DFT results

Within r2SCAN meta-GGA, cubic Sc₄Ru₇As₆ (Im3̄m) is found to have a formation energy of -0.86 eV/atom. Within r2SCAN meta-GGA, Ac2Ir2In (P4/mbm) is found to have a formation energy of -0.60 eV/atom. orthorhombic CePtGe (Pnma) was studied in r2SCAN meta-GGA, where its formation energy equals -1.16 eV/atom. Within r²SCANh, monoclinic MgCd₂WO₆ (C2) is found to have a formation energy of -1.97 eV/atom. Within r2SCAN meta-GGA, monoclinic Ba₂SrCu₃O₆ (C2/m) is found to have a formation energy of -1.87 eV/atom. NiTi3N4 (Pm-3m) was studied in r2SCAN meta-GGA, where its formation energy equals -1.47 eV/atom. cubic Mg₆Ni₇Al₁₆ (Fm3̄m) was studied in r2SCAN meta-GGA, where its formation energy equals -0.40 eV/atom. triclinic PdSiBr₈ (P1̄) was studied in r²SCAN+rVV10, where its formation energy equals -0.56 eV/atom. Measurements on LiBr (NaCl type, Fm-3m) find a formation enthalpy of -83.9 kcal/mol (298 K). cubic lithium bromide (LiBr) (F4̄3m) was studied in r²SCANh, where its formation energy equals -1.77 eV/atom. orthorhombic Hf₃Cu₄Si₄ (Immm) was studied in r2SCAN meta-GGA, where its formation energy equals -0.54 eV/atom. Within r2SCAN meta-GGA, La9Hg3N4 (P4/mmm) (no spin) is found to have a formation energy of -0.91 eV/atom. orthorhombic MnFeGaO₄ (Imma) was studied in r2SCAN meta-GGA, where its formation energy equals -1.92 eV/atom. Nb2FeCo3 (R-3m) was studied in DFT-LDA, where its formation energy equals -0.21 eV/atom. In the lab, WOCl3 (phase not stated) shows a formation enthalpy of -694.1 kJ/mol (single crystal). tetragonal tungsten oxytrichloride (WOCl₃) (P4₂/mnm) was studied in r²SCAN+rVV10, where its formation energy equals -1.49 eV/atom. Ba2Fe3O6Te (P42/mmc) was studied in r2SCAN meta-GGA, where its formation energy equals -2.09 eV/atom. Within r2SCAN meta-GGA, monoclinic Sr₂Mn₉Sn₈ (Cm) is found to have a formation energy of -0.16 eV/atom. LiFeP2O7 (P21) was studied in r²SCAN+U, where its formation energy equals -2.39 eV/atom. Experimentally, TlF3 (Pnma) has a formation enthalpy of -573.2 kJ/mol, or -1.485 eV/atom (298 K). rhombohedral thallium(III) fluoride (TlF₃) (R3̄c) was studied in r²SCAN+rVV10, where its formation energy equals -2.00 eV/atom. monoclinic iridium diphosphide (IrP₂) (P2₁/c) was studied in r²SCAN+rVV10, where its formation energy equals -0.83 eV/atom. cubic cobalt phosphosulfide (CoPS) (P2₁3) was studied in r²SCAN+rVV10, where its formation energy equals -0.63 eV/atom. Na2GeTaO5F (Pc) was studied in r2SCAN meta-GGA, where its formation energy equals -2.52 eV/atom. Within r2SCAN meta-GGA, hexagonal Sr₂OsIr₃ (P6₃/mmc) is found to have a formation energy of -0.15 eV/atom. BaHgO2 (P63/mmc) was studied in r²SCAN+rVV10, where its formation energy equals -1.79 eV/atom. CuCrZr2Se4 (P-3m1) was studied in r²SCAN+rVV10, where its formation energy equals -1.03 eV/atom.